Relaxed structures from a DFT study of these cases:
- interstitial Nb in CoSi2 (Fm-3m)
- off-center Nb on Co's site in CoSi2 (Fm-3m)
- Nb on Si's site in CoSi2 (Fm-3m)
- interstitial Nb next to a vacancy of Co in CoSi2 (Fm-3m)

They can include metastable forms and reference structures, such as a clean host or a free molecule. Learned potentials proposed many of the starting structures, and made any amorphous part.

A periodic cell (Co63NbSi128), relaxed in r2SCAN:
192
Lattice="0 10.632 10.632 10.632 0 10.632 10.632 10.632 0" pbc="T T T"
Si 1.335 1.324 1.324
Si 3.976 3.977 1.321
Si 6.645 6.614 1.33
Si 9.382 9.173 1.459
Co 13.259 10.632 2.631
Co 0.034 2.668 2.668
Co 5.308 2.658 2.658
Co 2.661 5.315 2.66
Co 5.293 7.941 2.691
Co 7.986 10.632 2.655
Si 3.976 1.321 3.977
Si 1.339 3.995 3.995
Si 3.991 3.99 3.99
Si 6.644 3.984 3.984
Si 3.974 6.63 4.002
Si 6.65 6.629 4.003
Si 9.311 6.636 3.996
Si 6.645 9.302 4.018
Si 9.303 9.301 4.03
Si 11.975 9.3 4.014
Si 9.303 11.963 4.03
Si 11.975 11.964 4.014
Co 2.661 2.66 5.315
Co 0.006 5.316 5.316
Co 5.317 5.316 5.316
Co 2.661 7.972 5.317
Co 7.978 7.97 5.321
Co 5.314 10.632 5.326
Co 10.637 10.632 5.327
Co 7.978 13.294 5.321
Si 6.645 1.33 6.614
Si 3.974 4.002 6.63
Si 6.65 4.003 6.629
Si 9.311 3.996 6.636
Si 1.339 6.637 6.637
Si 3.991 6.642 6.642
Si 6.644 6.648 6.648
Si 9.311 6.647 6.647
Si 11.965 6.646 6.646
Si 11.968 9.302 6.649
Si 14.611 9.304 6.632
Si 11.968 11.962 6.649
Si 14.611 11.96 6.632
Si 9.311 14.617 6.647
Si 11.965 14.618 6.646
Si 3.976 9.311 6.655
Si 6.647 9.301 6.655
Si 9.303 9.302 6.656
Si 6.647 11.963 6.655
Si 9.303 11.962 6.656
Co 5.293 2.691 7.941
Co 2.661 5.317 7.972
Co 7.978 5.321 7.97
Co 0.034 7.964 7.964
Co 5.308 7.974 7.974
Co 10.639 7.974 7.974
Co 7.974 10.632 7.978
Co 13.298 10.632 7.976
Co 10.639 13.29 7.974
Co 7.978 15.943 7.97
Si 9.382 1.459 9.173
Si 17.172 9.188 9.188
Si 17.172 12.076 9.188
Si 6.645 4.018 9.302
Si 9.303 4.03 9.301
Si 11.975 4.014 9.3
Si 11.968 6.649 9.302
Si 14.611 6.632 9.304
Si 3.976 6.655 9.311
Si 6.647 6.655 9.301
Si 9.303 6.656 9.302
Si 1.335 9.308 9.308
Si 3.998 9.3 9.3
Si 6.644 9.303 9.303
Si 9.305 9.304 9.304
Si 11.962 9.305 9.305
Si 14.605 9.303 9.303
Si 3.998 11.964 9.3
Si 6.644 11.961 9.303
Si 9.305 11.96 9.304
Si 11.962 11.959 9.305
Si 14.605 11.961 9.303
Si 6.647 14.609 9.301
Si 9.303 14.608 9.302
Si 11.968 14.614 9.302
Si 14.611 14.632 9.304
Si 9.303 17.234 9.301
Si 11.975 17.25 9.3
Co 13.259 2.631 10.632
Co 7.986 2.655 10.632
Co 5.314 5.326 10.632
Co 10.637 5.327 10.632
Co 7.974 7.978 10.632
Co 13.298 7.976 10.632
Co 5.314 10.632 10.632
Co 10.633 10.632 10.632
Co 15.987 10.632 10.632
Nb 18.633 10.632 10.632
Co 7.974 13.286 10.632
Co 13.298 13.288 10.632
Co 5.314 15.938 10.632
Co 10.637 15.936 10.632
Co 7.986 18.609 10.632
Co 13.259 18.632 10.632
Si 9.303 4.03 11.963
Si 11.975 4.014 11.964
Si 11.968 6.649 11.962
Si 14.611 6.632 11.96
Si 6.647 6.655 11.963
Si 9.303 6.656 11.962
Si 3.998 9.3 11.964
Si 6.644 9.303 11.961
Si 9.305 9.304 11.96
Si 11.962 9.305 11.959
Si 14.605 9.303 11.961
Si 3.998 11.964 11.964
Si 6.644 11.961 11.961
Si 9.305 11.96 11.96
Si 11.962 11.959 11.959
Si 14.605 11.961 11.961
Si 6.647 14.609 11.963
Si 9.303 14.608 11.962
Si 11.968 14.614 11.962
Si 14.611 14.632 11.96
Si 17.277 14.65 11.962
Si 9.303 17.234 11.963
Si 11.975 17.25 11.964
Si 14.608 17.287 11.953
Si 11.967 19.94 11.956
Si 17.172 9.188 12.076
Si 17.172 12.076 12.076
Si 20.014 12.091 12.091
Co 7.978 5.321 13.294
Co 10.639 7.974 13.29
Co 7.974 10.632 13.286
Co 13.298 10.632 13.288
Co 10.639 13.29 13.29
Co 15.925 13.323 13.323
Co 7.978 15.943 13.294
Co 13.293 15.949 13.292
Co 10.666 18.596 13.3
Co 15.94 18.606 13.29
Si 9.311 6.647 14.617
Si 11.965 6.646 14.618
Si 6.647 9.301 14.609
Si 9.303 9.302 14.608
Si 11.968 9.302 14.614
Si 14.611 9.304 14.632
Si 6.647 11.963 14.609
Si 9.303 11.962 14.608
Si 11.968 11.962 14.614
Si 14.611 11.96 14.632
Si 9.311 14.617 14.617
Si 11.965 14.618 14.618
Si 14.606 14.634 14.634
Si 17.282 14.635 14.635
Si 19.943 14.628 14.628
Si 11.971 17.269 14.627
Si 14.623 17.274 14.622
Si 17.276 17.28 14.616
Si 14.608 19.943 14.609
Si 17.277 11.962 14.65
Co 7.978 7.97 15.943
Co 5.314 10.632 15.938
Co 10.637 10.632 15.936
Co 7.978 13.294 15.943
Co 13.293 13.292 15.949
Co 10.638 15.948 15.948
Co 15.949 15.948 15.948
Co 13.293 18.604 15.947
Si 9.303 9.301 17.234
Si 11.975 9.3 17.25
Si 9.303 11.963 17.234
Si 11.975 11.964 17.25
Si 17.277 19.934 17.246
Si 14.608 11.953 17.287
Si 11.971 14.627 17.269
Si 14.623 14.622 17.274
Si 17.276 14.616 17.28
Si 14.606 17.262 17.262
Si 17.282 17.26 17.26
Si 19.943 17.268 17.268
Co 7.986 10.632 18.609
Co 13.259 10.632 18.632
Co 10.666 13.3 18.596
Co 15.94 13.29 18.606
Co 13.293 15.947 18.604
Co 15.925 18.572 18.572
Si 20.014 19.805 19.805
Si 11.967 11.956 19.94
Si 14.608 14.609 19.943
Si 17.277 17.246 19.934

A periodic cell (Co63NbSi128), relaxed in r2SCAN:
192
Lattice="0 10.632 10.632 10.632 0 10.632 10.632 10.632 0" pbc="T T T"
Co 5.327 5.327 -0.002
Si 4.01 4.01 1.334
Si 6.641 6.641 1.334
Nb 1.355 1.355 1.355
Si 9.178 9.178 1.437
Co 5.326 2.665 2.665
Co 2.665 5.326 2.665
Co 7.974 5.313 2.66
Co 5.313 7.974 2.66
Co 10.629 7.974 2.656
Co 7.974 10.629 2.656
Si 4.01 1.334 4.01
Si 1.334 4.01 4.01
Si 3.988 3.988 3.988
Si 6.65 3.992 3.992
Si 3.992 6.65 3.992
Si 6.644 6.644 3.985
Si 9.301 6.64 3.993
Si 6.64 9.301 3.993
Si 9.303 9.303 4.019
Si 11.964 9.294 4.025
Si 9.294 11.964 4.025
Si 11.957 11.957 4.061
Co 5.327 -0.002 5.327
Co 2.665 2.665 5.326
Co 7.974 2.66 5.313
Co -0.002 5.327 5.327
Co 5.318 5.318 5.318
Co 2.66 7.974 5.313
Co 7.97 7.97 5.318
Co 13.29 7.962 5.328
Co 10.623 10.623 5.338
Co 7.962 13.29 5.328
Si 6.641 1.334 6.641
Si 3.992 3.992 6.65
Si 6.644 3.985 6.644
Si 9.301 3.993 6.64
Si 1.334 6.641 6.641
Si 3.985 6.644 6.644
Si 6.644 6.644 6.644
Si 9.305 6.644 6.644
Si 11.951 6.645 6.645
Si 3.993 9.301 6.64
Si 6.644 9.305 6.644
Si 14.614 9.306 6.647
Si 6.645 11.951 6.645
Si 9.306 14.614 6.647
Si 9.294 9.294 6.657
Si 11.962 9.297 6.657
Si 9.297 11.962 6.657
Si 11.962 11.962 6.656
Si 14.621 11.96 6.653
Si 11.96 14.621 6.653
Co 5.313 2.66 7.974
Co 10.629 2.656 7.974
Co 2.66 5.313 7.974
Co 7.97 5.318 7.97
Co 13.29 5.328 7.962
Co 5.318 7.97 7.97
Co 10.629 7.975 7.975
Co 15.937 7.97 7.97
Co 2.656 10.629 7.974
Co 7.975 10.629 7.975
Co 13.288 10.633 7.974
Co 5.328 13.29 7.962
Co 10.633 13.288 7.974
Co 7.97 15.937 7.97
Si 9.178 1.437 9.178
Si 1.437 9.178 9.178
Si 6.64 3.993 9.301
Si 9.303 4.019 9.303
Si 11.964 4.025 9.294
Si 3.993 6.64 9.301
Si 6.644 6.644 9.305
Si 14.614 6.647 9.306
Si 9.294 6.657 9.294
Si 11.962 6.657 9.297
Si 4.019 9.303 9.303
Si 6.657 9.294 9.294
Si 9.305 9.305 9.305
Si 11.96 9.303 9.303
Si 14.608 9.301 9.301
Si 17.238 9.298 9.298
Si 4.025 11.964 9.294
Si 6.657 11.962 9.297
Si 9.303 11.96 9.303
Si 11.96 11.96 9.306
Si 14.612 11.963 9.302
Si 17.244 11.963 9.299
Si 6.647 14.614 9.306
Si 9.301 14.608 9.301
Si 11.963 14.612 9.302
Si 14.616 14.616 9.303
Si 9.298 17.238 9.298
Si 11.963 17.244 9.299
Co 7.974 2.656 10.629
Co 10.623 5.338 10.623
Co 2.656 7.974 10.629
Co 7.975 7.975 10.629
Co 13.288 7.974 10.633
Co 5.338 10.623 10.623
Co 10.634 10.634 10.634
Co 15.944 10.63 10.63
Co 7.974 13.288 10.633
Co 13.287 13.287 10.632
Co 10.63 15.944 10.63
Co 15.945 15.945 10.631
Si 9.294 4.025 11.964
Si 11.957 4.061 11.957
Si 6.645 6.645 11.951
Si 9.297 6.657 11.962
Si 11.962 6.656 11.962
Si 14.621 6.653 11.96
Si 4.025 9.294 11.964
Si 6.657 9.297 11.962
Si 9.303 9.303 11.96
Si 11.96 9.306 11.96
Si 14.612 9.302 11.963
Si 17.244 9.299 11.963
Si 4.061 11.957 11.957
Si 6.656 11.962 11.962
Si 9.306 11.96 11.96
Si 11.961 11.961 11.961
Si 14.613 11.962 11.962
Si 17.248 11.96 11.96
Si 19.847 12.042 12.042
Si 6.653 14.621 11.96
Si 9.302 14.612 11.963
Si 11.962 14.613 11.962
Si 14.616 14.616 11.96
Si 17.269 14.624 11.959
Si 9.299 17.244 11.963
Si 11.96 17.248 11.96
Si 14.624 17.269 11.959
Si 12.042 19.847 12.042
Co 7.962 5.328 13.29
Co 5.328 7.962 13.29
Co 10.633 7.974 13.288
Co 7.974 10.633 13.288
Co 13.287 10.632 13.287
Co 10.632 13.287 13.287
Co 15.947 13.289 13.289
Co 21.247 13.331 13.331
Co 13.289 15.947 13.289
Co 13.331 21.247 13.331
Si 9.306 6.647 14.614
Si 11.96 6.653 14.621
Si 6.647 9.306 14.614
Si 9.301 9.301 14.608
Si 11.963 9.302 14.612
Si 14.616 9.303 14.616
Si 6.653 11.96 14.621
Si 9.302 11.963 14.612
Si 11.962 11.962 14.613
Si 14.616 11.96 14.616
Si 17.269 11.959 14.624
Si 9.303 14.616 14.616
Si 11.96 14.616 14.616
Si 14.617 14.617 14.617
Si 17.274 14.616 14.616
Si 11.959 17.269 14.624
Si 14.616 17.274 14.616
Si 17.272 17.272 14.625
Si 19.904 14.651 14.651
Si 14.651 19.904 14.651
Co 7.97 7.97 15.937
Co 10.63 10.63 15.944
Co 15.945 10.631 15.945
Co 13.289 13.289 15.947
Co 10.631 15.945 15.945
Co 15.946 15.946 15.946
Si 9.298 9.298 17.238
Si 11.963 9.299 17.244
Si 9.299 11.963 17.244
Si 11.96 11.96 17.248
Si 14.624 11.959 17.269
Si 11.959 14.624 17.269
Si 14.616 14.616 17.274
Si 17.272 14.625 17.272
Si 14.625 17.272 17.272
Si 17.279 17.279 17.279
Si 19.92 17.273 17.273
Si 17.273 19.92 17.273
Co 21.253 18.599 18.599
Co 18.599 21.253 18.599
Si 12.042 12.042 19.847
Si 19.824 19.824 19.824
Si 14.651 14.651 19.904
Si 17.273 17.273 19.92
Co 13.331 13.331 21.247
Si 21.209 21.209 21.209
Co 18.599 18.599 21.253
